First-principles data

When the (110) face of Ag1 Pd1 Zr1 (I4mm, no. 107) (4.9 Å thick film) is calculated with r²SCAN, the work function is 4.1 eV.
We ran r²SCAN on a neutral indium vacancy in Hf3 In3 Ti2 (P6₃/mcm, no. 193) (32-atom simulation cell) and found that its mean outward shift of the defect site's first shell of neighbours is -0.063 Å and its largest shift of a host atom is 0.135 Å.
When the (112̄0) face of P2 Sc1 Zr1 (R3̄m, no. 166) (5.5 Å thick film) is calculated with r2SCAN+SOC (remark: doubtful: it includes the strain energy of another functional's geometry), the surface energy is 1.7 J/m².
We ran GGA-PBEsol on Au substituting for Rh (next to 12 Nb and 2 Rh) in Nb13Rh3 (Amm2) (1 in 6) and found that its density of states within about 0.4 eV of the Fermi level is 0.839 states/eV per atom.
We ran WC on neutral copper on the lutetium site in Cu2 La1 Lu1 O2 Se2 (P4mm, no. 99) (32-atom simulation cell) (remark: doubtful: the moment doesn't fit the electron count, so bands are partly filled on this k-mesh) and found that its computed widest gap near the Fermi level is 1.076 eV and its computed gap between filled and empty levels is 0.000 eV.
When SrLa2Sn2 (P4/mbm) is calculated with HSE, the density of states within about 0.4 eV of the Fermi level is 0.548 states/eV per atom.
When a neutral Ru vacancy (13-fold site) in NbRu3Ge2 (P4/mmm) (24-atom cell) is calculated with DFT-LDA, the density of states within about 0.4 eV of the Fermi level is 0.645 states/eV per atom.
When a neutral molybdenum vacancy in C1 Mo1 N2 Nb2 (P3m1, no. 156) (24-atom cell, chemical potentials of the pure elements) is calculated with r²SCAN, the formation energy is 5.3 eV.
When a neutral copper vacancy (site 2 of 3) in Cu5 Pd4 Rh1 (P4/mmm, no. 123) (40-atom cell, chemical potentials of the pure elements) is calculated with vdW-DF2 (remark: doubtful: it includes the strain energy of another functional's geometry), the formation energy is 0.0 eV.
We ran r2SCAN+D3(BJ) on the (010) face of Ba2 Hf1 O1 S3 (Immm, no. 71) (5.0 Å thick film) and found that its electron affinity is 1.8 eV.
We ran PBEsol+DMFT on a substitutional boron impurity at the oxygen site (6-fold site) in Ba1 Nb4 O6 (P4/mmm, no. 123) (1-in-24 replacement) and found that its largest lasting moment of a d shell in the paramagnet is 0.151 μB and its largest instantaneous moment of a d shell is 1.557 μB.
We ran r²SCAN on a substitutional rubidium impurity at the barium site in Al1 Ba1 Pd1 Si2 (I4̄m2, no. 119) (1-in-5 replacement) and found that its lattice constant a is 4.318 Å, its lattice constant c is 10.80 Å, its mean distance from the doped site to its 16 nearest neighbours is 3.390 Å and its change in volume per atom is 0.095 %.
When the (100) face of Ge2 Ru2 Sr1 (I4/mmm, no. 139) (8.6 Å thick film) is calculated with r²SCAN, the work function is 4.0 eV.
When the (100) face of B1 Li1 Mg1 N2 (I4̄m2, no. 119) (15.1 Å thick film) is calculated with revTPSS, the ionization potential is 4.8 eV.
When RuAl2 (Fddd) is measured, the density is 6.206 g/cm³ (X-ray). We ran r²SCAN on RuAl2 (I4/mmm) and found that its lattice constant a is 3.123 Å, its lattice constant c is 8.433 Å, its density is 6.262 g/cm³, its mean distance to the nearest neighbour is 2.584 Å and its shortest distance between two atoms is 2.584 Å.
We ran DFT-LDA on a free-standing 2D crystal of Bi1 Sc1 Te3 (R3m, no. 160) (1L nanosheet) and found that its computed smallest direct gap is 0.672 eV.
We ran r²SCAN on Ba2CaB2S6 (C2/m) and found that its volume is 24 Å³ per atom.
We ran MACE-MPA-0+D3(BJ) (machine-learned potential) on In substituting for Zn in a sheet of SnZnS2 (1 in 8) and found that its substitution energy is 0.2 eV.
We ran PET-MAD-S 1.6 (machine-learned potential) on a substitutional mercury impurity at the zinc site in Rh4 Sc1 Zn1 Zr2 (R3̄m, no. 166) (1-in-4 replacement) and found that its substitution energy is 0.6 eV.
When a neutral gallium vacancy (site 1 of 2) in Ga1 In1 N3 Sc1 (C2, no. 5) (36-atom simulation cell) is calculated with GGA-PBEsol, the computed widest gap near the Fermi level is 1.922 eV and the computed gap between filled and empty levels is 0.000 eV.
We ran r²SCAN on the (100) surface of CaPt2AlSi (P4/nmm) (16.5 Å film) and found that its density of states within about 0.2 eV of the Fermi level is 0.483 states/eV per atom.
When the (11-20) surface of Ca2NH (R-3m) (3.5 Å film) is calculated with GGA-PBEsol, the ionization potential is 2.6 eV.
When As substituting for O in NiTiO3 (R3c) (1 in 24) is calculated with GGA-PBEsol (remark: not the ground state), the net spin moment of the cell is 13 μB and the largest spin moment on one atom is 1.481 μB.
We ran r²SCAN on Eu2SiS4 (P21/m) and found that its largest spin moment on one atom is 6.925 μB.
When a substitutional tin impurity at the aluminum site (3-fold site) in Al5 Ba1 In1 Sr4 (P6̄m2, no. 187) (1-in-20 replacement) is calculated with HSE (remark: doubtful: it includes the strain energy of another functional's geometry), the substitution energy is -0.8 eV.
We ran r²SCAN on a substitutional lead impurity at the magnesium site in Ca2 Cu2 Mg1 (P3̄m1, no. 164) (1-in-6 replacement) (remark: doubtful) and found that its lattice constant c is 7.904 Å.
We ran r²SCAN on a substitutional gold impurity at the nickel site in In3 Ni2 (P3̄m1, no. 164) (1-in-12 replacement) and found that its lattice constant a is 4.402 Å, its lattice constant c is 5.349 Å, its mean distance from the doped site to its 11 nearest neighbours is 2.855 Å and its change in volume per atom is 2.035 %.
When the (0001) face of Ag1 Cu8 (R3̄, no. 148) (12.5 Å thick film) is calculated with r2SCAN+D4, the work function is 4.8 eV.
When a substitutional indium impurity at the thallium site in Cl2 H1 Tl1 (P2₁/m, no. 11) (1-in-8 replacement) is calculated with vdW-DF (remark: doubtful: it relaxed to a cell whose proportions differ from the given one's by over 8%), the substitution energy is 0.3 eV.
When As1 Nb2 P1 (Imm2, no. 44) is calculated with PET-OMat-S (machine-learned potential), the formation energy is -0.8 eV per atom.
When a substitutional rhenium impurity at the molybdenum site in Co1 Mo1 Ni2 Si5 (I4̄m2, no. 119) (1-in-5 replacement) is calculated with r²SCAN, the lattice constant a is 3.759 Å, the lattice constant c is 16.90 Å, the mean distance from the doped site to its 10 nearest neighbours is 2.591 Å and the change in volume per atom is -0.244 %.
When Pd4 Pt2 Sc7 Ta1 Zn2 (Cm, no. 8) (close dopant pair) is calculated with GGA-PBEsol (remark: doubtful: the cells may differ in a second way, such as a distortion that only some of them made, so their differences needn't come from the stated change), the interaction energy of the pair (negative for attraction) is -0.250 eV.